DFT results

rVV10 gives an isolated sheet of At$_{2}$Br in C2, #5 (number of layers: 4) a theoretical lowest direct bandgap of 0.759 eV.
PBEsol predicts that the (10$\bar{1}$0) facet of MgSn$_{5}$ in P$\bar{6}$2m, #189 (d$_{slab}$ = 14.8 Å) (remark: doubtful) has a near-Fermi-level density of states (DOS, window half-width ≈ 0.2 eV) of 0.467 states/eV per atom.
HSE06 predicts that the (010) facet of AlAsInP in Cm, #8 (d$_{slab}$ = 6.1 Å) has a theoretical bandgap energy of 1.16 eV.
HISS predicts that the (001) surface of GaAlP2 in P21/m (12.9 Å film) has a valence band maximum below the vacuum level of 5.62 eV.
r2SCAN+D3(BJ)-ATM predicts that a neutral H vacancy (site 4 of 4) in AgCN$_{4}$H$_{4}$ in P$\bar{1}$, #2 (40-site supercell) (remark: doubtful: differences from other cells or methods may come from unequal k-meshes, smearings or other settings) has a maximum spin magnetic moment on a single atom of 0.204 μ_B.
LDA gives the (110) facet of HfInSc$_{2}$ in P4/mmm, #123 (d$_{slab}$ = 4.6 Å) (remark: doubtful: it includes the strain energy of another functional's geometry) a surface energy γ of 1.42 J/m2.
HSE06 gives NbSnTi$_{2}$ in P4/mmm, #123 a near-Fermi-level density of states (DOS, window half-width ≈ 0.4 eV) of 0.679 states/eV per atom.
HSE06 predicts that a neutral Ta vacancy (6-fold site) in MgO$_{8}$Ta$_{2}$Ti in C2, #5 (24-site supercell) has a theoretical maximum gap around the Fermi energy of 2.267 eV, a theoretical E$_{gap}$ (HOMO-LUMO) of 0.237 eV, a net spin magnetization integrated over the cell of 5 μ_B and a maximum spin magnetic moment on a single atom of 1.001 μ_B.